We ran PBEsol on a (001)-oriented surface of monoclinic Cr2Nb2C3 in No. 12 (NM calculation) and found that its work function φ is 4.39 eV.

We ran r2SCAN+U on Mg2FeNb2O8 in C2/c and found that its volume per atom is 11.2 Å^3/atom.

When Ni2BeSi in Fm-3m is calculated with r2SCAN, the bulk modulus is 218 GPa.

We ran r2SCAN on tetragonal CoTc8 in No. 139 and found that its mass density is 11.20 g/cm³, its formation energy ΔE_cp relative to the most competing phases is 86 meV atom⁻¹, its cohesive energy E_c is 6.00 eV/atom and its total DOS at the Fermi energy is 0.94 per eV per atom.

When a (31-1)-oriented surface of monoclinic W2Ti2C3 in No. 12 is calculated with r2SCAN, the work function φ is 3.93 eV.

We ran HSEsol, of the electrons alone, at long wavelengths on monoclinic Rb2Te5 in No. 12 and found that its birefringence is 0.986 and its real part of the refractive index is 3.256.

When SiPN3 in P21 is calculated with HSE06, the total magnetic moment per atom is 0.00 μB/atom.

We ran AMSET without the carriers' screening of phonons (r2SCAN's bands fitted to HSE06's, with spin-orbit coupling) on monoclinic Ga2InTe3 in No. 12 and found that its ratio of POP to total scattering rate for electrons in the pristine crystal at T = 900 K is 86 %, its AMSET peak σS² along the most favourable axis divided by σS² along the least favourable axis at equal n-type doping and 900 K is 2.7, its peak n-type thermoelectric power factor S²σ at 900 K along the most favorable axis, from AMSET is 25.7 μW/(cm K²), its electron conductivity σ_n at 900 K (10¹⁹ electrons/cm³, AMSET) is 32 S/cm and its μ_e (n = 10¹⁹ cm⁻³, 900 K, AMSET) is 20 cm2/V·s.

When chalcopyrite ZnSnP2 in I-42d is calculated with r2SCAN, the r2SCAN electron-phonon coupling constant λ at a doping of 0.1 holes per atom is 0.25, the ω_log (r2SCAN, 0.1 holes/atom) is 16.6 meV, the T_c (anisotropic, r2SCAN, 0.1 holes/atom) is 0.0 K and the r2SCAN T_c for p-type doping of 0.1 holes per atom is 0.0 K.

We ran r2SCANh on SrBi2Ta2O9 in I4/mmm and found that its calculated E_g^dir is 3.97 eV, its calculated band gap with SOC is 3.02 eV, its mass density is 9.00 g/cm³ and its formation energy ΔE_cp relative to the most competing phases is 22 meV atom⁻¹. In experiments on SrBi2Ta2O9 (Cmc21), the band gap is 3.94 eV (photoconductivity). In experiments on SrBi2Ta2O9 (orthorhombic layered perovskite, Cmc21), the density is 8.785 g/cm³ (theoretical density from lattice constants).

We ran r2SCAN on hexagonal NiTiP2 in No. 194 and found that its shear modulus μ is 76 GPa and its Young's modulus E is 198 GPa.

When orthorhombic Zn3Cs2S4 in No. 72 (temperature: 300) is calculated with Boltzmann equation in PET-MAD, on a structure that the potential relaxed and DFT didn't, the wave-like tunneling fraction of κ_L at room temperature from the Boltzmann transport equation with a machine learning potential is 12.96 %, the 4ph share of the total scattering rate of heat-carrying phonons at room temperature (phonon BTE with an ML potential) is 14.0 %, the phonon mean-free-path at a normalised accumulated thermal conductivity of 0.5 at room temperature (Peierls–Boltzmann equation, ML interatomic potential) is 14.7 nm, the aa component of the lattice thermal conductivity tensor at room temperature (phonon Boltzmann equation, ML interatomic potential) is 1.42 W m⁻¹ K⁻¹, the bb component of the lattice thermal conductivity tensor at room temperature (BTE with MLIP force constants) is 1.24 W m⁻¹ K⁻¹ and the c-axis lattice thermal conductivity at room temperature from the Boltzmann transport equation with a machine-learned potential is 0.91 W m⁻¹ K⁻¹.